{"formula": "ZnRh2Hf", "sg": "P4/mmm, tetragonal", "xc": "PBEsol", "D(E) averaged from about 0.2 eV below to about 0.2 eV above EF [states/eV per atom]": 0.147, "VRH shear modulus G [GPa]": 86.48, "Young's modulus (Voigt–Reuss–Hill average) [GPa]": 227.2, "elastic stiffness constant C11 [GPa]": 289.2, "elastic stiffness constant C12 [GPa]": 138.2, "elastic stiffness constant C13 [GPa]": 172.7}
{"formula": "CdCaSi", "sg": "P4/nmm, tetragonal", "case": "on the lattice of CaMgSi", "xc": "HSE06", "D(E) averaged from about 0.2 eV below to about 0.2 eV above EF [states/eV per atom]": 0.141}
{"formula": "PdCoTi4", "sg": "P4/mmm, tetragonal", "xc": "rev-vdW-DF2", "D(E) averaged from about 0.2 eV below to about 0.2 eV above EF [states/eV per atom]": 0.784, "spin polarization near EF [%]": 1.99, "maximum spin magnetic moment on a single atom [μ_B]": 0.481}
{"formula": "ZnPd2MgLa", "sg": "I-4m2, tetragonal", "xc": "r²SCAN", "D(E) averaged from about 0.2 eV below to about 0.2 eV above EF [states/eV per atom]": 0.467, "free-carrier plasma energy averaged over all directions [eV]": 4.864, "unscreened plasma energy in the basal plane [eV]": 4.989, "unscreened plasma frequency along c [eV]": 4.606, "direction-averaged ρλ [10⁻¹⁶ Ω m²]": 14.02, "ρλ figure of merit for basal-plane transport [10⁻¹⁶ Ω m²]": 13.43}
{"formula": "WC-type MoN", "sg": "P-6m2", "xc": "LDA", "D(E) averaged from about 0.2 eV below to about 0.2 eV above EF [states/eV per atom]": 0.522, "mean carrier speed at the Fermi energy [10⁵ m/s]": 6.487}
{"formula": "W2TiSb", "sg": "P4_2/mmc, tetragonal", "xc": "r²SCAN+D3(BJ)", "D(E) averaged from about 0.2 eV below to about 0.2 eV above EF [states/eV per atom]": 0.480}
{"formula": "Rh2CuV", "sg": "Fm-3m", "xc": "PBEsol+SOC", "remark": "doubtful: the average over energy may be far from the value at the Fermi level itself, and can even change the other way", "D(E) averaged from about 0.2 eV below to about 0.2 eV above EF [states/eV per atom]": 0.460}
{"formula": "GeSi6C", "sg": "R3m, rhombohedral", "case": "+2.4% uniaxial strain along [1-100]", "xc": "LDA", "D(E) averaged from about 0.2 eV below to about 0.2 eV above EF [states/eV per atom]": 0.037, "total energy per atom referenced to zero strain [meV atom⁻¹]": 5.055, "longitudinal stress in uniaxial tension (+) or compression (−) [GPa]": 3.829}
{"formula": "NbCuZn2", "sg": "P4/mmm", "xc": "HISS", "D(E) averaged from about 0.2 eV below to about 0.2 eV above EF [states/eV per atom]": 0.279, "mean carrier speed at the Fermi energy [10⁵ m/s]": 8.071}
{"formula": "Cu2Pt3", "sg": "R-3m, rhombohedral", "case": "at 16 GPa", "xc": "r²SCAN+D3(BJ)", "remark": "doubtful: the average over energy may be far from the value at the Fermi level itself, and can even change the other way", "D(E) averaged from about 0.2 eV below to about 0.2 eV above EF [states/eV per atom]": 0.711}
{"formula": "VCr", "sg": "Pm-3m", "xc": "HSE06", "D(E) averaged from about 0.2 eV below to about 0.2 eV above EF [states/eV per atom]": 0.678, "mean carrier speed at the Fermi energy [10⁵ m/s]": 6.820}
{"formula": "In2PtLi", "sg": "Fm-3m, cubic", "xc": "HSE06", "D(E) averaged from about 0.2 eV below to about 0.2 eV above EF [states/eV per atom]": 0.202, "mean carrier speed at the Fermi energy [10⁵ m/s]": 13.47}
{"formula": "PdPtTa2", "sg": "Amm2, orthorhombic", "xc": "PBEsol", "D(E) averaged from about 0.2 eV below to about 0.2 eV above EF [states/eV per atom]": 1.012, "mean carrier speed at the Fermi energy [10⁵ m/s]": 3.354, "free-carrier plasma energy averaged over all directions [eV]": 4.914, "direction-averaged ρλ [10⁻¹⁶ Ω m²]": 8.090}
{"formula": "In2Au3Mg", "sg": "P-3m1, trigonal", "xc": "LDA", "D(E) averaged from about 0.2 eV below to about 0.2 eV above EF [states/eV per atom]": 0.307}
{"formula": "Ti2Se", "sg": "P6_3/mmc, hexagonal", "case": "on the lattice of Ti2S", "xc": "TM", "D(E) averaged from about 0.2 eV below to about 0.2 eV above EF [states/eV per atom]": 0.518}
{"formula": "Al4Cu2Rh", "sg": "I4/mmm, tetragonal", "xc": "r²SCAN", "D(E) averaged from about 0.2 eV below to about 0.2 eV above EF [states/eV per atom]": 0.299}